DFT results

| crystal | symmetry | method | result |
|---|---|---|---|
| PaUAs₄ | P4mm, no. 99 | r²SCAN | DOS(EF) 0.46 per eV per atom |
| NiAuAs₄ | P2₁/c, no. 14 | r²SCAN | mean interband ε″ (800–2500 nm) 25 |